According to r2SCAN+SOC, beta-zirconium nitride iodide (remark: The undoped crystal's own electrons and holes change the coefficient by 10 μV/K or more up to 10¹⁸ per cm³ at 600 K and up to 10¹⁹ at 900 K, and the second set's often at heavier doping and lower temperature too. Those values hang on the gap, and on giving electrons and holes the same relaxation time. r2SCAN usually makes a gap too narrow. HSE06 gives these bands a gap of 1.07 eV) has an intrinsic σ/τ at 300 K of 2.3e-05 ×10¹⁸ per Ω m s, an intrinsic σ/τ at 600 K of 0.021 ×10¹⁸ per Ω m s and an intrinsic σ/τ at 900 K of 0.24 ×10¹⁸ per Ω m s. At the r2SCAN level, CrN2Zn (#33) (remark: may be too low, without LO-TO splitting) shows a maximum phonon frequency of 679 cm⁻¹. According to r2SCAN+SOC, valence-band holes in FNa5O16Si4Y4 (#82) (remark: The holes are so heavy that they may hop rather than move in bands, which the calculation assumes) has a thermoelectric power at 900 K and a carrier density of 1e+18 cm⁻³ of 871 uV/K, a thermoelectric power at 900 K and a carrier density of 1e+19 cm⁻³ of 673 uV/K, a thermoelectric power at 900 K and a carrier density of 1e+20 cm⁻³ of 474 uV/K and a thermoelectric power at 900 K and a carrier density of 1e+21 cm⁻³ of 276 uV/K. According to r2SCAN and r2SCAN+rVV10, HfSSe (#156) has a no of 3.217 and a n (E ∥ c) of 2.286. At the r2SCAN level, B2LaO6Rh (#148) shows an electron Fröhlich coupling constant of 4.18, an electron polaron stabilization energy of 200 meV, a conduction-band polaron mass of 6.4 m₀, a Fröhlich polaron coupling constant for holes of 4.81, a hole polaron binding energy of 232 meV and an average longitudinal optical (LO) phonon energy of 45 meV. At the r2SCAN+SOC level, holes in MgZn2F6 (P42/mnm) shows a thermoelectric power at 600 K and a carrier density of 1e+18 cm⁻³ of 838 uV/K, a thermoelectric power at 600 K and a carrier density of 1e+19 cm⁻³ of 640 uV/K, a thermoelectric power at 600 K and a carrier density of 1e+20 cm⁻³ of 442 uV/K and a thermoelectric power at 600 K and a carrier density of 1e+21 cm⁻³ of 244 uV/K. According to r2SCAN+SOC, electron transport in Au2BaF8 (#82) (remark: The electrons are so heavy that they may hop rather than move in bands, which the calculation assumes) has a thermoelectric power at 300 K and a carrier density of 1e+18 cm⁻³ of -753 uV/K, a thermoelectric power at 300 K and a carrier density of 1e+19 cm⁻³ of -555 uV/K, a thermoelectric power at 300 K and a carrier density of 1e+20 cm⁻³ of -357 uV/K and a thermoelectric power at 300 K and a carrier density of 1e+21 cm⁻³ of -162 uV/K. According to r2SCAN+SOC, AgCuHgSnTe4 (I-4) (remark: The undoped crystal's own electrons and holes change the coefficient by 10 μV/K or more up to 10²⁰ per cm³ at 300 K, up to 10²⁰ at 600 K and up to 10²⁰ at 900 K, and the second set's often at heavier doping and lower temperature too. Those values, of which some even have their sign reversed, hang on the overlap, and on giving electrons and holes the same relaxation time. r2SCAN can close a real gap. HSE06 gives these bands a gap of 0.11 eV) has a S (undoped, τ ∝ 1/DOS, 300 K) of -56 uV/K, a S (undoped, τ ∝ 1/DOS, 600 K) of -65 uV/K and a S (undoped, τ ∝ 1/DOS, 900 K) of -61 uV/K.